DFT results

ScSnTe (space group P4/nmm, #129), pressurized to 1 GPa by DFT-PBEsol -> calculated electronic band gap 0.00 eV
CaFe$_{2}$Si$_{2}$ (space group I4/mmm, #139) by HSE12 -> D(E) averaged from about 0.2 eV below to about 0.2 eV above E$_{F}$ 0.305 states/eV per atom, spin polarization P close to the Fermi level -22.62 %, largest single-site spin moment (m$_{max}$) 3.199 μ_B
cubic Mn3Ga (space group Fm-3m) by DFT-r2SCAN (remark: doubtful; without LO-TO splitting) -> highest phonon wavenumber at q = 0 (without LO–TO splitting) 218 cm-1
Al4Sn2TeS (space group I-4) by DFT-HSE06 -> calculated electronic band gap 1.39 eV